Simulation summary

* bare amorphous HfO2, tricarbonyl(trimethylenemethane)ruthenium adsorbed on a full inhibitor layer of butanethiol (bound by BuSH → C4H9S* + H*; 0.8 per nm²), 1.19 nm² cell: transition-state theory on HSE06-D3(BJ)//r2SCAN+rVV10 (remark: not checked against measurements; one patch of a glass that a learned potential made; with estimated vibrations) activation energy for molecular desorption from the Arrhenius equation at 250 °C 1.19 eV, log10(k_des/s⁻¹) for molecular desorption at 150 °C 2.9, log10(k_des/s⁻¹) for molecular desorption at 250 °C 5.6, log10(k_des/s⁻¹) for molecular desorption at 350 °C 7.4